First-principles data

crystal & space group & method & result \\
\hline
C12H12NO2P & P21 & r2SCAN+rVV10 & number of electrons in occupied 2p states per C atom 2.9; centre of gravity of the occupied C 2p states with respect to the top of the valence band -4.07 eV; number of electrons in occupied 1s states per H atom 0.6; centre of gravity of the occupied H 1s states with respect to the top of the valence band -5.36 eV; number of electrons in occupied 3p states per P atom 1.7; centre of gravity of the occupied P 3p states with respect to the top of the valence band -5.28 eV \\
CH₆Br₃MnP & P1 & r2SCAN+rVV10 & calculated band-gap energy 3.20 eV \\
C₁₀H₁₄ClN₅O₄ & P2₁/m & r2SCAN+rVV10 & CBM effective mass 12.00 m₀ \\
Pb₃BaK₂O₈ & R3m & r2SCAN + spin-orbit coupling & valence-band spin splitting 5 meV; CB spin splitting 0.00 meV \\
CuTiZr & P4/mmm & r2SCAN meta-GGA & interband contribution to ε2 at 3 eV 10; interband contribution to ε2 at 5 eV 8.4 \\
Mn₂NdSi₂ & I4/mmm & r2SCAN meta-GGA & Fermi-level DOS projected onto Nd 5d orbitals (per eV per Nd atom) 0.52; Fermi-level DOS projected onto Mn 3d orbitals (per eV per Mn atom) 0.89; Fermi-level DOS projected onto Si 3p orbitals (per eV per Si atom) 0.24 \\
AlGaPt₂Zr₂Li₂ & P4̄m2 & r2SCAN meta-GGA & calculated minimum direct band gap 1.78 eV; calculated electronic band gap Eg with SOC included 1.47 eV \\
CuY₅S₄ & C2/m & r2SCAN meta-GGA & dNN(Y–Cu) 2.74 Å; dNN(Y–S) 2.76 Å \\